Within DFT (r2SCAN), a neutral N interstitial in NbVC2 (space group R-3m) (28-atom cell) is found to have a DOS within ~0.4 eV of E$_{F}$ of 0.415 states/eV per atom. A (110) film of ScAg (t ≈ 10 Å, outermost Sc atoms replaced with Li) was studied in DFT-PBEsol, where its E$_{vac}$ − E$_{F}$ equals 3.44 eV. Sc$_{3}$In$_{2}$GaN$_{6}$ (space group #156) was studied in DFT (r2SCAN) (remark: doubtful), where its average high-frequency dielectric constant equals 6.494. GeSi$_{2}$O$_{6}$ (space group #5) was studied in HSE06@PBE, where its calculated maximum bandgap in the neighbourhood of the Fermi energy equals 6.678 eV and its calculated gap between the highest occupied and lowest unoccupied levels equals 6.678 eV. The (10-10) surface of wurtzite MgTe (space group P63mc) (4.0 Å film) was studied in PBE+D3(BJ), where its conduction band minimum below the vacuum level equals 2.63 eV. Within DFT (LDA), a sheet of NiBr$_{2}$ (space group #166) (layer count 1) is found to have a conduction band minimum below the vacuum level of 5.46 eV. Within DFT-PBEsol, Ti3Ag (space group P63/mmc) is found to have a DOS within ~0.2 eV of E$_{F}$ of 1.614 states/eV per atom. Within DFT (LDA), ordered Si$_{0.875}$Ge$_{0.125}$ (space group #215) is found to have a highest Gamma-point phonon wavenumber of the calculated cell of 508.6 cm⁻¹ and an enthalpy of mixing ΔH$_{mix}$ with respect to pure Fd$\bar{3}$m silicon and Fd$\bar{3}$m germanium of 4.206 meV atom⁻¹.